PET-OMat-S (machine-learned potential) gives KSrRhH6 (#216) a lowest zone-centre optic mode frequency (negative when imaginary) of 111.3 cm⁻¹.
PBEsol gives Li4SrAs2 (R-3m) a lowest zone-centre optic mode frequency (negative when imaginary) of 89.35 cm⁻¹.
PET-OMat-S+D3(BJ) (machine-learned potential) predicts that Mo2SSe2Te (#8) has a lowest zone-centre optic mode frequency (negative when imaginary) of 101.5 cm⁻¹.
PET-OMat-S (machine-learned potential) gives MnCr2TaO8 (#65) (remark: not the ground state) a lowest zone-centre optic mode frequency (negative when imaginary) of 92.70 cm⁻¹.
MACE-MPA-0 (machine-learned potential) gives ScSnO2 (R-3m) a lowest zone-centre optic mode frequency (negative when imaginary) of 45.91 cm⁻¹.
PET-OMat-S (machine-learned potential) predicts that CoNiW2P4 (#164) has a lowest zone-centre optic mode frequency (negative when imaginary) of 91.62 cm⁻¹.
SevenNet-0 (machine-learned potential) gives Hf3Zr2C2N3 (#107) a lowest zone-centre optic mode frequency (negative when imaginary) of 68.24 cm⁻¹.
EAM (force field) predicts that MoFePtNi (I-4m2) has a lowest zone-centre optic mode frequency (negative when imaginary) of 132.6 cm⁻¹.
SevenNet-l3i5 (machine-learned potential) predicts that Ti2WMoC4 (#12) has a lowest zone-centre optic mode frequency (negative when imaginary) of 93.57 cm⁻¹.
PET-MAD-S 1.6 (machine-learned potential) gives NH4At (#215) a lowest zone-centre optic mode frequency (negative when imaginary) of 116.5 cm⁻¹.
rVV10 gives Zr3VS8 (#166) a lowest zone-centre optic mode frequency (negative when imaginary) of 28.87 cm⁻¹.
PBEsol gives KLiRhF6 (#149) a lowest zone-centre optic mode frequency (negative when imaginary) of 83.02 cm⁻¹.
PET-OMAD-S+D3(BJ) (machine-learned potential) predicts that Li4ZnN2 (#166) has a lowest zone-centre optic mode frequency (negative when imaginary) of 211.6 cm⁻¹.
MACE-MPA-0 (machine-learned potential) gives LaCu2Zn4 (#139) a lowest zone-centre optic mode frequency (negative when imaginary) of 60.52 cm⁻¹.
PBEsol predicts that RuRh2Pt (#119) has a lowest zone-centre optic mode frequency (negative when imaginary) of 165.8 cm⁻¹.
PET-OMat-S (machine-learned potential) gives VWRu (#129) a lowest zone-centre optic mode frequency (negative when imaginary) of 86.56 cm⁻¹.
SevenNet-0 (machine-learned potential) predicts that La2Cu2O5 (#12) has a lowest zone-centre optic mode frequency (negative when imaginary) of 71.17 cm⁻¹.
SevenNet-0+D3(BJ) (machine-learned potential) predicts that In3GaSe4 (#6) has a lowest zone-centre optic mode frequency (negative when imaginary) of 31.98 cm⁻¹.
PBEsol predicts that Rb2Li2PbO4 (#12) has a lowest zone-centre optic mode frequency (negative when imaginary) of 54.55 cm⁻¹.
MACE-MPA-0 (machine-learned potential) gives TiV (#129) a lowest zone-centre optic mode frequency (negative when imaginary) of 99.40 cm⁻¹.
MACE-MPA-0 (machine-learned potential) gives Ba2SrAg (#62) a lowest zone-centre optic mode frequency (negative when imaginary) of 20.27 cm⁻¹.
PET-OMat-S (machine-learned potential) gives Ti6RuFe (#139) a lowest zone-centre optic mode frequency (negative when imaginary) of 154.2 cm⁻¹.
PBEsol gives Ag3MnF7 (#8) a lowest zone-centre optic mode frequency (negative when imaginary) of 28.64 cm⁻¹.
PET-OMat-S (machine-learned potential) predicts that Pd8Cu3 (#12) has a lowest zone-centre optic mode frequency (negative when imaginary) of 62.62 cm⁻¹.
PBEsol predicts that TiWCu (#129) has a lowest zone-centre optic mode frequency (negative when imaginary) of 110.8 cm⁻¹.
SevenNet-0 (machine-learned potential) predicts that Zr2TiNb2N5 (#107) has a lowest zone-centre optic mode frequency (negative when imaginary) of 74.42 cm⁻¹.
PBEsol gives Sr2CuO2ClBr (#107) a lowest zone-centre optic mode frequency (negative when imaginary) of 80.14 cm⁻¹.
PBEsol predicts that Mg2ZrTi (#99) has a lowest zone-centre optic mode frequency (negative when imaginary) of 119.9 cm⁻¹.
PBEsol gives CoCuSn2 (#164) a lowest zone-centre optic mode frequency (negative when imaginary) of 136.4 cm⁻¹.
EAM (force field) predicts that Ag3Cu2 (#166) has a lowest zone-centre optic mode frequency (negative when imaginary) of 47.04 cm⁻¹.
MACE-MPA-0 (machine-learned potential) predicts that Nb2CrFe3 (#194) has a lowest zone-centre optic mode frequency (negative when imaginary) of 90.48 cm⁻¹.
PET-OMAD-S (machine-learned potential) gives CsYCdBr6 (P312) a lowest zone-centre optic mode frequency (negative when imaginary) of 27.31 cm⁻¹.